DFT results

amorphous SiO2 surface bearing 4.1 OH groups per nm², reaction Ru(C6H6)(chd) → Ru(C6H6)* + chd (Ru(C6H6)(chd) = (benzene)(1,3-cyclohexadiene)ruthenium) at a full inhibitor layer of bis(dimethylamino)dimethylsilane (bound by SiMe2(NMe2)2 + H* → SiC4H12N* + C2H7N; 2.1 per nm²), less one molecule per cell,, 1.45 nm² supercell
functional: ωB97M-V//r2SCAN+rVV10
remark: not checked against measurements; from a constrained structure, not a true saddle; one patch of a glass that a learned potential made; the constraint may raise the top; the reference layer relaxed to a lower form; the slab has a lower form; the true top may be higher
ΔE_TS (vs. separated reactants): 2.74 eV
reaction barrier from the adsorbed state: 3.67 eV
ΔE_TS = E_TS(with inhibitor) − E_TS(without inhibitor), best site on each surface: 2.00 eV